Calculated properties

When a surface Hf atom (bonded to 3 O and 4 F, and to S of the adsorbate; 2.1 Å below the adsorbate-free surface's top heavy atom) beside intact adsorbed MeSH on fluorinated monoclinic HfO2(-111), with 18.3 F per nm² (coverage 0.76 per nm²) is calculated with HSE06 ΔSCF on r2SCAN+rVV10 geometries (remark: its lab check passed, but had no case like this; the surface is metastable, as it has a lower form; its calibration, in a metal, may not carry over; a bond of the surface opens; less sure for a transition metal in a compound), the binding energy Eb of the hafnium 4f7/2 level with respect to the vacuum level of the surface without adsorbates (calibrated to one measured line) is 24.81 eV. We ran PBEsol (partly with r2SCAN force constants) + T-matrix and Boltzmann transport on V on In's site in ZnInGaO4 in R3m (ordered model, charge +1, 1 unpaired electron, no free-carrier scattering, 1e20 defects/cm³, averaged over directions) (remark: the same calculation in r2SCAN missed its lab check on dopants that give free carriers; the defect's scattering is probably a little low; leaves out scattering by the defect's spin or reorientation; the change in the bonds probably reaches beyond the atoms calculated; the real, disordered material conducts heat much less well; sensitive to a small gap between the defect's levels) and found that its κ_lat at room temperature with the defect modeled as a pure force-constant perturbation is 19.0 W/mK. We ran HISS on an In vacancy with added H near the interface of amorphous HfO2 on amorphous In2O3 (0.8 Å into the amorphous In2O3 from interface 1) (remark: one site in one model; includes a wider rearrangement of the stack; not checked against measurements) and found that its binding energy Eb referenced to an isolated H atom, positive for a bound state, with the defect charge unchanged at +2 is 4.77 eV, its detachment energy of hydrogen as a free atom when the Fermi level lies at the valence band edge of amorphous In2O3 is 6.07 eV and its binding energy of H relative to a free H atom (positive if bound), Fermi level at midgap of amorphous In2O3 is 4.77 eV. We ran r2SCAN meta-GGA on a freestanding 0.87-nm-thick (111)-oriented thin film of titanium disilicide in Fddd (a<b<c axis convention, 14 atomic layers, both sides ending in Si with the cut 0.28 Å above the next Si layer, ordered layer of adsorbed Cl (4.4 atoms/nm²) on the top surface, evaluated at 300 K for current along [10-1]) (remark: not checked against measurements; for the clean film: partly reconstructed from the ideal cut) and found that its ballistic conductance relative to the clean film along the same crystal direction is 0.924. We ran GGA-PBEsol on the band of the rock of SiH3 bonded to C (mixed with the bend of SiH bonded to C and two Si; the higher in wavenumber of 2 such; one mode per cell) at the reacting site after the step SiH4(g) → SiH3* + H* (at the two atoms of one dimer (bare Si and bare C)) on bare Si(001) slab with the (2×1) reconstruction (computational cell 2.4 nm² in area) (remark: another conformer than in r2SCAN+rVV10; the product may have lower forms) and found that its harmonic frequency is 657 cm-1. When substitutional Al on an Hf site near the amorphous HfO2/amorphous InGaZn4O7 interface (1.0 Å from interface 1 in a-HfO2, coordinated by 5 O) is calculated with r2SCAN meta-GGA (remark: one site in one model; a metastable level in HSE06; the glass itself may hold the carrier; the same calculation in HSE06 missed its lab check), the (0/-1) charge transition level above the VBM of amorphous InGaZn4O7 is 0.24 eV. We ran HSE06 on r2SCAN geometries on As-site O at the 30° Al-core Shockley partial in aluminum arsenide in F-43m (Burgers vector 1/6⟨112⟩, line along ⟨110⟩, glide plane (111), core structure: glide set, with its core atoms paired along the line, one defect per 16.1 Å of line) (remark: not checked against measurements; includes the potential of a charged line, which depends on the cell) and found that its ε(+1/-1) − E_VBM,bulk at the core is 1.47 eV. We ran r2SCAN-D4/SMD//B3LYP-D4 on the aqueous cleavage of the Ge-N bond of GeF3-NHGe(OH)3 (a cluster model of the oxidised surface of a nitride of Ge) by acid hydrolysis with H3O⁺ (3 further explicit waters, etchant at 1 mol/L, associative path) (remark: this method missed its lab check; probably too high, as the hydronium must stay beside the bond) and found that its free energy of the pre-reaction complex with respect to the isolated reactants at 25 °C is 27.4 kJ/mol, its Gibbs energy change from the separated reactants to the first intermediate (adduct) at 25 °C is 15.7 kJ/mol, its ΔG of TS2 vs. separated reactants (H transfer, 25 °C) is 8.4 kJ/mol, its ΔG of the second intermediate vs. separated reactants (adduct, 25 °C) is -14.5 kJ/mol, its relative Gibbs energy of intermediate 3 (adduct, 25 °C, separated reactants = 0) is -18.2 kJ/mol and its Gibbs free energy of TS4 (Ge–O bond formation) relative to the separated reactants at 25 °C is -10.9 kJ/mol. When an ordered monolayer of the phosphonic acid C7H9O3P (R-PO(OH)2 → RPO3H* + H*, R = benzyl, H* on a surface anion) on clean GaN(10-10) is calculated with BEEF-vdW on rev-vdW-DF2 geometries (remark: not checked against measurements; a small difference, which magnifies errors; at one density or more, protons moved, so the layer isn't quite the equation's product), the incremental reaction energy per added molecule (2.43 → 3.04 nm⁻², negative if exothermic) is -5.1 eV and the incremental reaction energy per added molecule (3.04 → 4.06 nm⁻², negative if exothermic) is -1.3 eV. When the surface reaction Ni(CO)4_ads → Ni(CO)3_ads + CO_ads on NiAl(100), Al termination is calculated with harmonic transition-state theory on r2SCAN+rVV10//rev-vdW-DF2 (remark: the same calculation in rev-vdW-DF2 missed its lab check on barriers; it probably has a faster way to split; no saddle, as the path falls straight to the products), the base-10 logarithm of the forward reaction rate constant in s⁻¹ at 200 °C is 12.6, the base-10 logarithm of the forward reaction rate constant in s⁻¹ at 300 °C is 12.7, the base-10 logarithm of the forward reaction rate constant in s⁻¹ at 400 °C is 12.8, the log10 of the reverse reaction rate per site in s⁻¹ at unit coverages and 300 °C is 2.7 and the log10 of the reaction probability per gas-surface collision at 300 °C is 0.0. When a Zn atom (bonded to 4 O at 1.98 to 2.10 Å) in amorphous indium gallium zinc oxide with an atomic ratio of In:Ga:Zn = 2:1:2 (quenched, defect-free, sample ID 6) is calculated with LAK on r2SCAN geometries (remark: such values missed their lab check; a learned potential made the glass), the ⁶⁷Zn quadrupole coupling constant (C_Q) is 7.0 MHz. We ran r2SCAN meta-GGA on the recoil ejection of Zr from the surface of fluorinated monoclinic ZrO2(001) with 7.5 bridging F per nm² (outward normal recoil of Zr (4 Zr-O, 2 Zr-F surface bonds, depth 1.14 Å below the top atom), cell area 1.07 nm², 0 K) (remark: not checked against measurements; the free atom's calculated spin isn't the real one's) and found that its single-point removal energy of neutral Zr with no geometry optimization is 24.42 eV. We ran RPBE on r2SCAN+rVV10 geometries on a ferroelectric o-phase (Pca21) HfO2 (001) layer between two grounded Ti-terminated TiN (111) contacts (8 cation planes thick, rock-salt TiN strained to fit the film, abrupt single-domain model, polarization counted from cubic fluorite, with 1 O added for each outermost cation at its top interface, polarized toward the top interface) (remark: not checked against measurements; includes any change in the interface's reconstruction) and found that its relative formation energy ΔEf (stoichiometric interface as zero, O2 reservoir at 0 K, uncorrected) is -4.55 eV per O added. We ran HSE06 hybrid DFT on a H–Mg defect pair (H_i–Mg_Ga) in zinc-blende gallium arsenide in F-43m (charge -1, spin 1/2, about Cs symmetry, nucleus: As with 4 Ga at 2.44 to 2.46 Å, 5.73 Å from the atom with the most spin) (remark: this charge is never the stable one; not fully relaxed; the isotropic part lacks core polarization; in a test radical the isotropic part was over 25% off the all-electron value) and found that its Fermi contact hyperfine constant of ⁷⁵As is 213 MHz and its ⁷⁵As dipolar hyperfine coupling A_dip (A∥ = A_iso + 2A_dip) is 16.3 MHz. We ran r2SCAN meta-GGA on a vacancy–Sc defect pair (V_Al–Sc_Al) in wurtzite aluminum nitride (total magnetization (μB): 2 for q = +1, 3 for q = 0, metastable minimum for q = 0) (remark: the spin is unsure; may be a broken-symmetry spin state; the pair isn't bound at some charges; such energies were too low in their lab check) and found that its vertical PL energy, conduction band electron captured by the defect at q = +1 is 4.21 eV and its optical ionization energy (vertical) for hole detrapping from charge +1 is 0.69 eV. We ran r2SCAN+rVV10 on the band of the bend of CH bonded to two C and Ru (mixed with the C-C stretch of CH bonded to two C and Ru; the highest in wavenumber of 5 such; 2 modes per cell) at the reacting site before the step O-Ru(C5H5)* + HCOOH → O-Ru(O2CH)* + CpH (earlier: RuCp2 binds at O-H and loses Cp as CpH) on α-cristobalite SiO2(101) surface with 4.9 single silanol groups per nm² (computational cell 1.6 nm² in area) and found that its participation of the named motion in the band is 56 %. We ran r2SCAN meta-GGA on a Ga atom (bonded to 5 O; 2.29 Å from the defect) at an O vacancy (charge 0; the missing O was bonded to 4 Ga; nearest metals Ga at 2.0 Å, Ga at 2.1 Å, Ga at 2.3 Å, Ga at 2.3 Å and Ga at 3.1 Å) in am-Ga2O3 (remark: not checked against measurements; a learned potential made the glass; with the core hole its sign may differ) and found that its initial-state Ga 1s binding energy relative to the average for gallium in the defect-free film is -0.28 eV and its Ga 1s binding energy shift in the initial-state approximation, relative to the same atom without the defect is -0.22 eV. We ran r2SCAN-D4/SMD//B3LYP-D4 on the HOCl + GeH3(GeH3) reaction yielding HCl + GeH2(OH)(GeH3) in water (undissociated solutes at 1 mol L⁻¹ in pure water, no explicit solvent molecules) (remark: checked against only a few measurements) and found that its ΔG_rxn at 25 °C is -267.7 kJ/mol. We ran harmonic transition-state theory on r2SCAN+rVV10//rev-vdW-DF2 on the reaction N2H4* → 2 NH2* on Mo(321) precovered with 6.3 Br per nm² (1.11 nm² cell) (remark: the same calculation in rev-vdW-DF2 missed its lab check on clean surfaces' barriers; any barrier to entering the layer is left out) and found that its common logarithm of the reaction probability per surface collision from the gas phase at 300 °C, layer blocking not included is 0.0. We ran binary-encounter-Bethe (BEB) theory on G0W0 levels//ωB97X-D3(BJ) on gaseous GaCl2(Me-amd) (name: dichloro(N,N'-dimethylacetamidinato)gallium) (remark: not checked against measurements) and found that its total electron-impact ionization cross section at 70 eV is 24.3 Å², its total electron-impact ionization cross section at 100 eV is 23.7 Å², its total electron-impact ionization cross section at 200 eV is 19.1 Å², its total electron-impact ionization cross section at 500 eV is 11.4 Å² and its total electron-impact ionization cross section at 1000 eV is 7.05 Å². We ran r2SCAN meta-GGA on an O atom (bonded to 1 In and 2 Ga; 3.19 Å from the defect) at an O vacancy holding two H (charge +2; as one H on metal and a hydroxyl; the missing O was bonded to 3 Ga; nearest metals Ga at 1.9 Å, Ga at 2.0 Å, Ga at 2.4 Å, In at 3.3 Å and Ga at 3.3 Å) in non-crystalline In-Ga oxide of metal composition In:Ga = 1:1 (remark: such values missed their lab check; a learned potential made the glass) and found that its C_Q(¹⁷O) is 3.81 MHz and its ηQ is 0.22. When a wurtzite-phase ZnO(0001) film with top and bottom IrAl(110) electrodes shorted together (8 cation planes thick, CsCl-type IrAl strained to fit the film, abrupt single-domain model, at the interface that the polarization points away from) is calculated with r2SCAN+rVV10 (remark: not checked against measurements; the electrode is strained by up to 6.5%; an electrode reconstructed), the height of the first electrode layer above the film's outermost cations is 2.76 Å, the rumpling of the electrode's first atomic plane is 1.25 Å, the Bader charge per unit area of the electrode half nearer the interface is 5.01 e/nm², the average Bader charge of the film's outermost O atoms is -1.39 e and the maximum protrusion of film oxygen beyond the film's outermost cations is 0.69 Å. We ran HISS on O interstitial in the interfacial region of Al2O3 on Ga-terminated (001) GaAs (0.7 Å into the GaAs from interface 2, the lower cation-terminated (001) face of GaAs against Al2O3, bonded to 4 Al at charge 0, bonded to 2 Al at charge -2) (remark: one site in one model; the defect moves or rebonds away from this site; its depth differs with its charge; the same calculation in HSE06 missed its lab check) and found that its thermodynamic charge transition level ε(0/-2) referenced to the GaAs valence band maximum is 1.00 eV. We ran ωB97M-V/SMD//B3LYP-D4 on the first intermediate in the aqueous cleavage of the Ge-Ge bond of Ge(OH)-Ge at a corner of a ten-atom cage cut from germanium and capped with H, as on a (111) face (a cluster model of germanium) by water (3 further explicit waters, in pure water, associative path; at this point: adduct) and found that its WBI(Ge–Ge_leaving) is 0.93, its net atomic charge of the germanium centre from intrinsic atomic orbitals is 0.65 e and its IAO charge on the leaving Ge is 0.14 e. We ran r2SCAN meta-GGA on a Zn atom (bonded to 5 O; 3.92 Å from the defect) at an O vacancy holding one H (charge +1; as H on metal; the missing O was bonded to 1 Ga and 2 Zn; nearest metals Ga at 1.7 Å, Zn at 2.0 Å, Zn at 2.1 Å, Ga at 3.0 Å and Zn at 3.4 Å) in non-crystalline Ga-Zn oxide of metal composition Ga:Zn = 1:2 (remark: such values missed their lab check; a learned potential made the glass) and found that its ⁶⁷Zn quadrupole coupling constant (C_Q) is 26.1 MHz and its ηQ is 0.84. When antisite Ga on the P sublattice in zinc-blende gallium phosphide in F-43m (charge 0, spin 1, about C3v symmetry, nucleus: P with 4 Ga at 2.36 Å, 7.72 Å from the atom with the most spin, mean of 6 alike) is calculated with DD-PBE0 on HSE06 geometries (remark: the ground state is unsure), the Voronoi spin population of the atom is 0.019 electrons. When a 2-atom Mg cluster on bare wurtzite ZnO(10-10) (lowest form found, unreacted with the surface) is calculated with r2SCAN+rVV10 (remark: this method missed its lab check; rests on an intact structure that is metastable against reacting with the surface), the binding energy per atom relative to isolated adatoms (positive = bound) is 0.09 eV, the detachment energy of one atom to an isolated adatom is 0.18 eV, the per-atom energy with the bulk metal as zero is -0.31 eV and the Eb = (E_slab + n E_atom − E_cluster/slab)/n is 2.13 eV. We ran LC-ωPBE-D3(BJ)/SMD//B3LYP-D4 with no outer waters on the aqueous conversion of [RuO(C3H2O4)(H2O)3] (octahedral, triplet, ligand bound by 2 carboxyl O) to [Ru(C3H2O4)(OH)2(H2O)2] (octahedral, singlet, ligand bound by 2 carboxyl O) (balanced by liquid water; ligand, in any protonation state: malonate) (remark: not checked against measurements) and found that its standard ΔG at 25 °C is 33.9 kJ/mol. We ran r2SCAN+rVV10 on Ge(100) 2×1 with both atoms of every dimer bearing one H, and Br in place of 6.3 H per nm² (periodic surface cell, 1.28 nm² in area) (remark: this method missed its lab check on level shifts) and found that its HOMO level of the slab's upper half relative to vacuum is -6.04 eV and its CBM of the slab's upper half vs. vacuum is -4.77 eV. When a-In-Ga-O (In:Ga = 1:2) containing an H_i defect (mean of the values at the individual sites) is calculated with HSE06 + transition-state theory with r2SCAN prefactors (remark: a learned potential made the glass; not checked against measurements; in r2SCAN it would probably ionise first at some sites; leaves out hops that are too fast for the theory, which lowers the mean), the base-10 logarithm of the transition-state-theory rate (per second) of the lowest-barrier H hop between metal neighbors, q = -1, 100 °C is 0.8. We ran r2SCAN+rVV10 + harmonic transition-state theory on rescaled r2SCAN geometries and vibrations on F hopping between interstitial positions in tungsten carbide in P-6m2 (fluorine substitutes for and ejects a lattice carbon atom during migration, along [001], where diffusion is fastest, exposed to F2 gas at 1 bar, hypothetical dilute solid solution with no compound formed) (remark: not checked against measurements; a lower path may have been missed) and found that its base-10 logarithm of the permeability in atoms per meter per second at 100 °C is -61.6, its base-10 logarithm of the permeability in atoms per meter per second at 400 °C is -26.0 and its base-10 logarithm of the permeability in atoms per meter per second at 800 °C is -9.4. When O on C's site with added H near the interface of nitrided SiO2 on the polar faces of 4H-SiC (6.8 Å deep on the 4H-SiC side of interface 1, nitrided SiO2/Si-face 4H-SiC(0001)) is calculated with r2SCAN meta-GGA (remark: one site in one model; a metastable level in HSE06; the passivant doesn't stay bonded at the defect; the same calculation in HSE06 missed its lab check), the +3/+2 trap level above the valence band edge of 4H-SiC is 1.11 eV.